Simulation summary

* InF₃ (Pm3̄m): LDA (remark: doubtful) directional harmonic mean hole mass ⟨1/mh*⟩⁻¹ 2.895 m_e
* CrSi₂ (P6₄22), -1.2% uniaxial strain along [0001]: LDA directional harmonic mean hole mass ⟨1/mh*⟩⁻¹ 1.013 m_e, strain energy per atom 2.119 meV atom⁻¹, uniaxial stress (+ tensile, − compressive) -4.946 GPa; vs experimental value: unstrained CrSi2 (C40, P6222): hole mass 5 m_e (density-of-states, approximate)
* Cd6SeSTe4 (P3), +1.2% uniaxial strain along [1-100]: r2SCAN directional harmonic mean hole mass ⟨1/mh*⟩⁻¹ 0.257 m_e, strain energy per atom 0.521 meV atom⁻¹, uniaxial stress (+ tensile, − compressive) 0.471 GPa
* spinel Y₂CdS₄ (Fd3̄m), -3% biaxial strain in the (001) plane: PBEsol directional harmonic mean hole mass ⟨1/mh*⟩⁻¹ 0.488 m_e, strain energy per atom 10.39 meV atom⁻¹, mean in-plane stress σ∥ (positive = tensile) -2.276 GPa
* SnWO5 (Pm), +0.75% biaxial strain in the (001) plane: PBEsol (remark: doubtful: the gap is so narrow that the bands may be inverted) directional harmonic mean hole mass ⟨1/mh*⟩⁻¹ 2.117 m_e
* YGa₂InN₄ (I4̄m2): PBEsol (remark: doubtful: the gap is so narrow that the bands may be inverted) directional harmonic mean hole mass ⟨1/mh*⟩⁻¹ 0.157 m_e
* AgCu₅I₆ (Pm), -0.75% uniaxial strain along [010]: PBE directional harmonic mean hole mass ⟨1/mh*⟩⁻¹ 0.435 m_e, strain energy per atom 0.207 meV atom⁻¹, uniaxial stress (+ tensile, − compressive) -0.275 GPa
* MoCrO₆ (Amm2), +1.5% biaxial strain in the (001) plane, other dimensions held: r2SCAN directional harmonic mean hole mass ⟨1/mh*⟩⁻¹ 1.602 m_e, strain energy per atom 3.745 meV atom⁻¹, mean in-plane stress σ∥ (positive = tensile) 3.143 GPa
* Ga5ScN6 (Cm): PBEsol (remark: doubtful) directional harmonic mean hole mass ⟨1/mh*⟩⁻¹ 0.588 m_e
* LaLuO₃ (P3̄m1): PBE directional harmonic mean hole mass ⟨1/mh*⟩⁻¹ 3.746 m_e
* Bi5SbTe9, sheet, -1% biaxial strain in its plane: r2SCAN+rVV10 directional harmonic mean hole mass ⟨1/mh*⟩⁻¹ 1.062 m_e
* SrCaZr₂O₆ (P4/mmm): r2SCAN+rVV10 (remark: doubtful) directional harmonic mean hole mass ⟨1/mh*⟩⁻¹ 1.268 m_e
* baddeleyite TiO₂, -1.5% biaxial strain in the (010) plane: revPBE directional harmonic mean hole mass ⟨1/mh*⟩⁻¹ 1.045 m_e; vs experimental value: unstrained TiO2 (anatase, I41/amd): hole mass 0.8 m_e (298 K)
* SrGeS₃ (R3m): PBE (remark: doubtful: the gap is so narrow that the bands may be inverted) directional harmonic mean hole mass ⟨1/mh*⟩⁻¹ 0.866 m_e
* Pb₈S₆SeTe (R3̄m), -1.5% uniaxial strain along [0001], other dimensions held: SCAN directional harmonic mean hole mass ⟨1/mh*⟩⁻¹ 0.128 m_e, strain energy per atom 1.621 meV atom⁻¹, uniaxial stress (+ tensile, − compressive) -1.249 GPa
* CsCu2I3 (Cmcm), +2.25% biaxial strain in the (010) plane: PBEsol directional harmonic mean hole mass ⟨1/mh*⟩⁻¹ 1.128 m_e, strain energy per atom 2.974 meV atom⁻¹, mean in-plane stress σ∥ (positive = tensile) 0.621 GPa